Simulation summary

PBEsol+DMFT gives Mn1 Rh1 Sb1 [F4̄3m, #216] a largest lasting moment of a d shell in the paramagnet of 3.798 μB and a largest instantaneous moment of a d shell of 3.921 μB. r2SCAN meta-GGA predicts that Al2 Ca1 Mg1 Pt2(101̄0) [P3̄m1, #164] (3.8 Å film) has a work function of 4.42 eV. DFT (PBEsol) predicts that substitutional Gd on the La site (Gd(La)) in La1 N6 Y5 [C2/m, #12] (1 in 4) has a net spin moment of the cell of 7 μB and a largest spin moment on one atom of 6.877 μB. DFT (PBEsol) predicts that Co1 Ni2 Si4 V2(1 0 0) [I4mm, #107] (3.8 Å film) has a density of states within about 0.2 eV of the Fermi level of 0.758 states/eV per atom. r2SCAN meta-GGA gives Al1 Zn3 Zr4(1 1 0) [P4/mmm, #123] (10.8 Å film) a surface energy of 1.73 J/m2. GAM gives Mg4 Pt3 [R3̄m, #166] a density of states within about 0.2 eV of the Fermi level of 0.356 states/eV per atom. HSE06+D3(BJ) predicts that substitutional Bi on the Zr site (Bi(Zr)) in ZrTe₅ (zirconium pentatelluride) [Cmcm, #63] (1 in 6) has a calculated gap between filled and empty levels of 0.000 eV. PET-OMat-S (machine-learned potential) predicts that a neutral H interstitial (Hᵢ) in Cd1 Mg1 S3 Zn1 [Cm, #8] (36-atom cell, from the pure elements) has a formation energy of 1.28 eV. r2SCAN meta-GGA predicts that the (110) surface of SnGe2Si2 [C2/m] (8.0 Å film, hydrogen-capped) has a surface energy relative to the bulk and H2 molecules of 0.327 J/m². DFT (PBEsol) gives C1 Ge1 Si2(1 0 0) [Fmm2, #42] (12.2 Å film) a calculated smallest direct gap of 0.796 eV. HSE06 hybrid DFT predicts that substitutional As on the Se site (As(Se)) (site 2 of 2) in K1 Li2 Rb1 Se2 [P4mm, #99] (1 in 8) has a net spin moment of the cell of 1 μB and a largest spin moment on one atom of 0.453 μB. r2SCAN meta-GGA gives substitutional Pb on the Ge site (Pb(Ge)) in Ge3 Hf3 Ta2 [P6₃/mcm, #193] (1 in 12) a density of states within about 0.4 eV of the Fermi level of 0.496 states/eV per atom. DFT (PBEsol) gives Ge substituting for Bi in BaSrBiSbO6 [R3] (1 in 4) a calculated widest gap near the Fermi level of 0.853 eV and a calculated gap between filled and empty levels of 0.000 eV. PET-OMAD-S (machine-learned potential) gives Ag2Si4BiAs5 [P1] a formation energy of 0.10 eV/atom. rMS-RPBEl predicts that a neutral Au vacancy defect (Vac(Au)) (4-fold site) in Al1 Au2 Ca1 Ga1 [P4/nmm, #129] (30-atom cell, from the pure elements) (remark: doubtful: it includes the strain energy of another functional's geometry) has a formation energy of 1.21 eV. DFT (PBEsol) predicts that Ga1 Hf1 Pd1 Ru1 [I4̄m2, #119] has a density of states within about 0.2 eV of the Fermi level of 0.273 states/eV per atom, a mean Fermi velocity of 6.827 10⁵ m/s, a shear modulus (Hill average) of 73.07 GPa, a Young's modulus (Hill average) of 195.1 GPa, an elastic constant C11 of 254.2 GPa and an elastic constant C12 of 169.6 GPa. r²SCAN0 predicts that a neutral Cd interstitial in CdZn7S7Se [Pm] (32-atom cell) has a calculated gap between filled and empty levels of 1.607 eV. r²SCAN+SOC predicts that Ta substituting for Nb (12-fold site) in Nb5Se4 [I4/m] (1 in 15) (remark: doubtful: the average over energy may be far from the value at the Fermi level itself, and can even change the other way) has a density of states within about 0.4 eV of the Fermi level of 0.526 states/eV per atom. BEEF-vdW gives a neutral O vacancy defect (Va(O)) (site 1 of 4) in Mn1 O8 V3 [C2, #5] (24-atom cell) (remark: not the ground state) a density of states within about 0.4 eV of the Fermi level of 0.347 states/eV per atom, a spin polarisation near the Fermi level of 29.76 %, a net spin moment of the cell of 12 μB and a largest spin moment on one atom of 4.185 μB. r2SCAN meta-GGA gives Ag3 Ba2 In6(101̄0) [P6̄2m, #189] (22.3 Å film) a surface energy of 0.63 J/m2. r2SCAN meta-GGA predicts that Ag1 Bi2 F8 [C2/m, #12] has a volume of 13.4 Å³/atom. HISS gives a nanosheet of In2 S1 Se1 [Pmn2₁, #31] (2 layers) a calculated band gap of 2.40 eV. DFT-LDA gives S3 Se7 Sn3 Zr2 [Cm, #8] (remark: doubtful: it includes the strain energy of another functional's geometry) a formation energy of -0.75 eV/atom. r2SCAN meta-GGA gives a neutral Al-on-Ga antisite in CrGaAl2 [I4/mmm] (32-atom cell) a density of states within about 0.4 eV of the Fermi level of 0.269 states/eV per atom, a net spin moment of the cell of 0.059 μB and a largest spin moment on one atom of 2.810 μB.